Computed values

monoclinic Na2UNpN4 (P2/m) / HSE / calculated minimum direct energy gap 1.30 eV
hexagonal BaCa2Ag6 (P6/mmm) / r²SCAN / volume per atom 25.4 Å³/atom
tetragonal La2Au3InGe4 (P-4m2) / r²SCAN / bulk resistivity times mean free path along the axis where the product is largest 54.6 ×10⁻¹⁶ Ω m²
CdSnSbP (I212121) / r²SCAN+rVV10 / volume per atom 29.5 Å³/atom